{"formula": "BSTa", "sg": "R-3m", "xc": "r2SCAN+rVV10", "σ_abs/V for a small spherical nanoparticle in water at λ = 400–700 nm [μm²/μm³]": 12, "σ_abs/V for a small spherical nanoparticle in water at λ = 700–1350 nm [μm²/μm³]": 6.4}
{"formula": "BaAu4Al8Ge", "sg": "P4mm", "xc": "r²SCAN", "wavelength of the dip in R(λ) [nm]": 580, "reflectance at the dip [%]": 35}
{"formula": "AlMoW3", "sg": "C2/m", "xc": "r²SCAN", "mean atomic volume [Å³/atom]": 15.6}
{"formula": "Cs2GaBSe4", "sg": "C2", "xc": "r2SCAN+rVV10", "average atomic basin volume of cesium from Bader analysis [Å3]": 39.0, "average atomic basin volume of gallium from Bader analysis [Å3]": 14.4, "average atomic basin volume of boron from Bader analysis [Å3]": 7.1, "average atomic basin volume of selenium from Bader analysis [Å3]": 37.5}
{"formula": "C15H18ClF2NO", "sg": "C2", "xc": "r2SCAN+rVV10", "electron density-of-states effective mass [m_e]": 3.4, "300 K effective density of conduction-band states NC [per cm³]": 1.6e+20, "energy separation to the next conduction band [eV]": 0.14, "mh* [m_e]": 24, "hole density-of-states effective mass [m_e]": 14, "effective DOS Nv (T = 300 K) [per cm³]": 1.4e+21}
{"formula": "C17H14N4S", "sg": "P21", "xc": "r2SCAN+rVV10", "EFG Vzz (S) [×10²¹ V/m²]": 20.8, "EFG asymmetry parameter η at the S site": 0.77, "S quadrupolar coupling magnitude [MHz]": 34.9, "position of the highest-frequency peak in the sulfur NQR spectrum [MHz]": 19.1}
{"formula": "CuZrF6·4H2O", "sg": "P21/c", "xc": "r2SCAN+rVV10", "bulk modulus B [GPa]": 22}
{"formula": "Au6Sn2Sb", "sg": "C2/m", "xc": "r²SCAN", "Au 5d electron count per atom (filled states)": 9.7, "barycentre of the filled part of the Au 5d band referenced to the Fermi energy [eV]": -4.65, "Sn 5s electron count per atom (filled states)": 1.7, "barycentre of the filled part of the Sn 5s band referenced to the Fermi energy [eV]": -7.02, "Sn 5p electron count per atom (filled states)": 2.6, "barycentre of the filled part of the Sn 5p band referenced to the Fermi energy [eV]": -3.99}